Calculated properties

Crystal & Space group & Method & Theoretical bandgap energy [eV] \\
\hline
MgIrAgIn & P4$_{2}$/mmc & r²SCAN & 0.0 \\
ZnSiSb2 & Pna21 & HSE & 1.0 \\
MgIn$_{2}$Ga & I-4m2 & r²SCAN & 0.0 \\
CoPSe$_{4}$ & C2/m & r²SCAN+rVV10 & 0.3 \\